compound  system  theory  remark  mean initial-state O 1s binding-energy shift (relative to the mean line 3 to 5.5 Å from the metal in the monoclinic HfO2(001)) [eV]  lowest initial-state O 1s binding-energy shift (relative to the mean line 3 to 5.5 Å from the metal in the monoclinic HfO2(001)) [eV]  highest initial-state O 1s binding-energy shift (relative to the mean line 3 to 5.5 Å from the metal in the monoclinic HfO2(001)) [eV]
metal-insulator-metal stack (monoclinic HfO₂(001), TaC(001) electrodes)  model's 20 O atoms bonded to two Hf and one Ta in the monoclinic HfO2(001) in a stack  PBEsol on r²SCAN geometries  atoms' shifts narrowly missed their lab check; one small model of the interface; the shift's zero is unsure by a few tenths of an eV  -0.31  -0.55  -0.01